Calculated properties

We ran r²SCAN+rVV10 on tetragonal barium manganese zinc arsenide (BaMnZnAs₂) (P4/nmm) and found that its crystal density is 5.94 g cm⁻³, its formation energy ΔEcp relative to the most competing phases is 15 meV/atom and its cohesive energy of the solid is 3.61 eV/atom.

When monoclinic BaCoIO₆ (C2/m) is calculated with r²SCAN+U, the crystal density is 5.44 g cm⁻³ and the formation energy ΔEcp relative to the most competing phases is 190 meV/atom.